AlB2-type VB2(11-20) surface, slab thickness = 7.5 Å by GGA-PBE -> vacuum work function 5.19 eV [lab value: VB2 (P6/mmm): work function 3.88 eV (probably effective work function, thermionic emission)]
Al2 Mg1(010) surface [Cmmm], slab thickness = 12.6 Å by GGA-PBE -> vacuum work function 3.86 eV